Calculated properties

| Formula | Symmetry | System | Method | Remark | Result |
|---|---|---|---|---|---|
| YRh4Ga6 | P-6m2 | Fe substituting for Rh (10-fold site), 1 in 12 | HSE06 | doubtful: a missing or small moment may come from starting with too little spin, or none | energy of substitution 3.47 eV |
| Mg4IrPdGe2 | P-6m2 | - | HSE06 | - | enthalpy of formation -0.56 eV atom⁻¹ |
| NiGaF6 | R-3 | (10-10) surface, 7.1 Å film | HSE06 | - | maximum local spin moment 2.187 μB |
| CaVGe3 | P6_3/mmc | (10-10) surface, 10.6 Å thick film | LDA | doubtful: it includes the strain energy of another functional's geometry | surface energy per unit area 1.16 J m-2 |
| NbPdSi | Pnma | (110) surface, 9.7 Å thick film | r2SCAN | - | work function 4.17 eV |
| TiTaRu2 | Cmmm | point defect Mn(Ru) (site 1 of 2), 1 of 12 replaced | r2SCAN | - | energy of substitution 0.51 eV |
| Ba4Zn3Ge | Pmm2 | - | r2SCAN+SOC | - | density of states N(E) averaged over approximately E_F ± 0.4 eV 0.851 states/eV per atom |
| CrMnRuSb | F-43m | (110) surface, 4.3 Å thick film | r2SCAN | - | density of states N(E) averaged over approximately E_F ± 0.2 eV 0.508 states/eV per atom; degree of spin polarisation around E_F 59.87 %; maximum local spin moment 4.034 μB |
| Mg3IrCu | Cmcm | - | optB86b-vdW | - | density of states N(E) averaged over approximately E_F ± 0.2 eV 0.410 states/eV per atom |
| H2P2ZrO6 | - | F substituting for O in a sheet, 1 in 18 | r2SCAN | doubtful | VBM depth below vacuum 1.84 eV |
| Li2O | P42/mnm | (101) surface, 10.0 Å film | PBEsol | - | electron affinity χ 1.12 eV |
| SrPb4Se5 | Immm | - | r2SCAN | - | volume 29.8 Å³ per atom |